First-principles data

Within HSE06 on r2SCAN geometries, an O atom (bonded to 3 Ga; 3.03 Å from the defect) at interstitial H (charge -1; as a hydroxyl; nearest metals Ga at 2.4 Å, Zn at 2.5 Å, Zn at 2.5 Å, Zn at 2.9 Å and Ga at 3.1 Å) in low-density a-InGaZnO$_4$ model with ρ = 5.53 g·cm⁻³ (remark: such values missed their lab check; a learned potential made the glass; it may ionize in a larger cell; metals trap two of the electrons, and in HSE06 such forms are almost never as stable as charge +1; includes a lasting rearrangement of the glass) is found to have an oxygen-17 quadrupolar coupling C_Q of 5.77 MHz.